Simulation summary

Q: What does mBEEF give for manganese at the iridium position in A15 Nb$_{3}$Ir (1 in 8)?
A: The density of states N(E) averaged over approximately E$_{F}$ ± 0.4 eV is 0.673 states/eV per atom.

Q: What does PBEsol give for the (10$\bar{1}$0) surface plane of rhombohedral ScGaN$_{2}$ [R$\bar{3}$m] (4.5 Å film)?
A: The electron affinity (EA) is 3.03 eV.